Computed values

Q: What does DFT (r2SCAN) give for Mg2CdZnS4 in #121?
A: The cell volume per atom is 22 Å³ per atom.

Q: What does r²SCAN+rVV10 give for ScSbSe3 in #11?
A: The cell volume per atom is 27 Å³ per atom.

Task: estimate the hybrid DFT (HSE06) result for SrTa2O6 in Pnma.
Answer: formation energy of the most stable exchange antisite pair 5.55 eV

Task: estimate the DFT (r2SCAN) result for CaY2O4 in #62.
Answer: mass per unit volume 4.85 g/cm^3, ΔE vs. competing phases 61 meV atom⁻¹ and cohesive energy per atom 6.71 eV/atom

Q: What does r²SCAN, against HSE06's band edges give for B on Si's site in MgZnSi2As4 in I-4?
A: The donor ionization energy ΔE_D from the conduction band edge is 1.77 eV, the deepest defect level measured from the nearest band edge is 0.04 eV and the energy of the defect's acceptor level (E_VBM = 0) is 0.04 eV.

Q: What does DD-r²SCANH with spin-orbit coupling give for KAsSe2 in #9?
A: The difference between the lowest direct and fundamental band gaps (E_dir − E_g) in DD-r2SCANH is 0.13 eV.

Task: estimate the DFT (r2SCAN) result for NdDyC4 in C2/m.
Answer: cell volume per atom 15 Å³ per atom

Task: estimate the r²SCAN, against HSE06's band edges result for Ni_i in Sc3Ga5O12 in #230.
Answer: donor ionization energy ΔE_D from the conduction band edge 0.79 eV and deepest defect level measured from the nearest band edge 2.68 eV